| Compound | Symmetry | Method | Result |
|---|---|---|---|
| In2Si4O11 | P-1 | HSE06+D3(BJ) | lowest zone-center optical phonon frequency (negative if imaginary) -217.5 1/cm |
| ZrSi3CGe3 | Pmm2 | MACE-MPA-0 (machine-learned potential) | modulus of rigidity (Hill average) 19.87 GPa; modulus of elasticity (Hill average) 54.79 GPa; Poisson's ratio (Hill) 0.379; polycrystalline longitudinal elastic wave velocity vl 4.887 km/s; polycrystalline transverse sound velocity 2.159 km/s; Debye temperature (elastic) 268.4 K |